Compound & System & Functional & Remark & Net spin on the atom (in its Voronoi cell) [electrons] \\
\hline
m-hafnium dioxide & W-vacancy pair (W(Hf)–V(Hf)), charge -1, spin 1/2, about C1 symmetry, nucleus: Hf with 7 O at 2.04 to 2.26 Å, 4.28 Å from the atom with the most spin & r2SCAN on HSE06 geometries & this charge is never the stable one & 0.001 \\
4H-silicon carbide & Al-O pair (Al(Si)–O(C)), 4H polytype, charge 0, spin 1/2, on the hexagonal site of C and the quasi-cubic site of Si, about C1 symmetry, nucleus: Si with 4 C at 1.87 to 1.89 Å, 2.9 Å from the atom with the most spin, the 3rd highest in isotropic coupling's size of 3 such & r2SCAN on HSE06 geometries & - & 0.030 \\